When an ordered monolayer of the sulfonic acid C4H10O3S (R-SO3H → RSO3* + ½ H2, R = butyl) on (110) face of bare tungsten is calculated with r2SCAN+rVV10 on rev-vdW-DF2 geometries (remark: this kind of calculation missed its lab check), the packing density with the lowest energy per molecule among 3.54, 4.04 and 4.72 is 4.72 molecules/nm². When an ordered monolayer of the sulfonic acid C10H5F17O3S (R-SO3H → RSO3* + H*, R = 1H,1H,2H,2H-perfluorodecyl, H* on a surface anion) on pristine (0001) face of the α polymorph of Al₂O₃ is calculated with BEEF-vdW on rev-vdW-DF2 geometries (remark: this kind of calculation missed its lab check; at one density or more, a surface atom has sunk, which raises the work function, and another form may be as low), the packing density with the lowest energy per molecule among 2.04, 2.56 and 3.41 is 2.04 molecules/nm².